DFT results

intermetallic Mn$_2$PtPd (P4/mmm) | HSE06 hybrid DFT (remark: not the ground state; without LO-TO splitting) | highest zone-center phonon: 233 cm-1
Sb$_2$Al$_3$P$_5$ (I$\bar{4}$m2), under 3 GPa pressure | MACE-MPA-0 (machine-learned potential) (remark: without LO-TO splitting) | highest zone-center phonon: 437 cm-1